Calculated properties

compound, case, theory, remark, initial-state O 1s binding-energy shift (relative to its element's mean in the defect-free film) [eV], initial-state O 1s binding-energy shift (relative to the same atom without the defect) [eV]
glassy InGaZnO4, "O atom (bonded to 2 In, 1 Ga and 1 Zn; 3.13 Å from the defect) at an O vacancy (charge 0; the missing O was bonded to 3 In and 1 Ga; nearest metals In at 1.7 Å, In at 2.2 Å, Ga at 2.2 Å, In at 2.3 Å and Ga at 3.5 Å)", r2SCAN, not checked against measurements; a learned potential made the glass; it may ionize in a larger cell; with the core hole its sign may differ, 0.09, 0.04